formula  space group  theory  complexity factor of the holes by G0W0  hole mass by G0W0, in the lightest direction [mₑ]  hole mass by G0W0, in the heaviest direction [mₑ]  assured complexity factor of the holes by G0W0  assured density-of-states mass of the holes by G0W0 [mₑ]
chalcopyrite CdGeP2  -  G₀W₀@r²SCAN  1.0  0.22  0.45  1.0  0.33
AlCdMgBiTe2  R3m  G₀W₀@r²SCAN  5.2  0.11  27.34  5.2  0.47
Cd2GeSiAs4  I-4  G₀W₀@r²SCAN  1.0  0.17  0.42  1.0  0.28